DFT results

amorphous HfO2 with 6.7 OH per nm², reaction O-H* + HfCl4 → O-HfCl3* + HCl at a full inhibitor layer of methanethiol (bound by MeSH + OH* → CH3S* + H2O; 3.3 per nm²), 1.19 nm² cell, gas at 10 Pa
functional: transition-state theory on optB88-vdW//r2SCAN+rVV10
remark: not checked against measurements; one patch of a glass that a learned potential made; with estimated vibrations
Arrhenius parameter E_a for the rate constant from the adsorbed state at 250 °C: 0.55 eV
log k (base 10, k in s⁻¹) for the surface reaction from the adsorbed state at 250 °C: 7.8
log k_b (base 10, backward reaction, s⁻¹) at 250 °C: 6.6
Arrhenius activation energy for desorption of the gaseous product at 250 °C: 0.40 eV
log10 of the desorption rate constant of the gaseous product in s⁻¹ at 250 °C: 10.4
log10 of the probability of reaction per gas-surface collision at 250 °C: 0.0